## wurtzite ZnO (space group P6₃mc), Ti atom occupying a Zn lattice site (Ti_Zn), charge +2, atom: Zn with 4 O at 1.94 to 2.10 Å, 3.3 Å from the defect
r2SCAN results
net Bader charge on Zn in the ground state: 1.28 e
change in Zn Bader charge relative to the perfect crystal: 0.01 e

## monoclinic ZnGaInO₄ (space group P2/m), vacancy–Si defect pair (V_Zn–Si_Ga), -1 charge state, Ga and Zn arranged in ordered rows
r2SCAN results
Bader charge on a single Zn atom at 4.3 Å from the defect centre: 1.34 e